{"compound": "cubic C", "space_group": "Fd-3m, #227", "system": "interstitial N atom, charge 0, spin 1/2, about C2v symmetry, nucleus: C with 1 N at 1.38 Å and 3 C at 1.49 to 1.60 Å, 2.17 Å from the atom with the most spin, mean of 2 alike", "method": "DD-PBE0 on HSE06 geometries", "isotropic ¹³C hyperfine coupling constant [MHz]": 58.9, "axial component b of the carbon-13 hyperfine tensor (A∥ = a + 2b) [MHz]": 5.14, "site spin magnetisation (Voronoi-cell integration) [electrons]": 0.036}